First-principles data

crystal, symmetry, system, measured, functional, bulk modulus K [GPa]
rocksalt InP, -, at 1 GPa, "InP (NaCl, Fm-3m): bulk modulus 130 GPa (high-pressure phase, extrapolated to zero pressure, ADXD)", vdW-DF-C09, 82
GaCr, P4/nmm, -, -, PBEsol, 169
AlB4N3As2, R3m, -, -, GFN1-xTB (tight binding), 185
La2AsBi, P4/mmm, on the lattice of Y2AsBi, -, r2SCAN, 111
Ti2NiGe2, C2/m, -, -, SevenNet-l3i5 (machine-learned potential), 132
Cu3CoSc4, P4/mmm, -, -, HSE06, 87
CrCoF6, R-3, -, -, PBEsol, 38
CrUBa2O6, Fm-3m, -, -, PBEsol, 155
ZnCu2Ca2, Immm, -, -, PBEsol, 52
Cu4AgCo3, Pmm2, -, -, EAM (force field), 126
Pd2FeMn3, P4/mmm, -, -, MACE-MPA-0 (machine-learned potential), 137
Hg2MgTe3, Imm2, -, -, r2SCAN, 39
Cu2CoSc3, P4/mmm, -, -, MACE-MPA-0 (machine-learned potential), 88
TaMoCo5Pt, C2, -, -, PET-OMat-S (machine-learned potential), 233
PbLa2I2, R-3m, -, -, PET-OMat-S+D3(BJ) (machine-learned potential), 21
ScAl6BAs8, P3m1, -, -, SevenNet-l3i5 (machine-learned potential), 67
Ni5Ti, Cmmm, -, -, PET-OMat-S (machine-learned potential), 193
Co2O3, Ia-3, -, -, r2SCAN, 261
Ni6LuSe8, Fm-3m, -, -, r2SCAN, 73
CoPd2Ni2, I4mm, -, -, PET-OMat-S (machine-learned potential), 176
SnCo, Pm-3m, -, -, PBEsol, 137
AgPdV2, P4/mmm, -, -, HSE06, 186
Co4Ti3, I4/mmm, -, -, PET-OMat-S (machine-learned potential), 146
SnCu2Pd2, C2/m, -, -, PBEsol, 158